First-principles data

the YSb3Se6(100) surface (P2_1/m) was studied in r²SCAN+rVV10, where its surface energy equals 0.26 J/m2. the Y4Mg3Ir2(20-1) surface (P2/m) was studied in r²SCAN, where its surface energy equals 0.84 J/m2. The (221) surface of Cu2ZnSiTe3S (Cm) was studied in r²SCAN, where its surface energy equals 0.38 J/m2. the Sc3ZrO(0001) surface (R3m) was studied in r²SCAN, where its surface energy equals 1.53 J/m2. Within r²SCAN, the Ba2BiInSe5(010) surface (Cmc2_1) is found to have a surface energy of 0.42 J/m2. Within r²SCAN, the Pd13Te2(113) surface (P-1) is found to have a surface energy of 1.19 J/m2. Within r²SCAN+U, the Sr2MnZrO6(210) surface (Fm-3m) is found to have a surface energy of 1.65 J/m2. the Ag5Au3(001) surface (Cmmm) was studied in r²SCAN, where its surface energy equals 1.03 J/m2.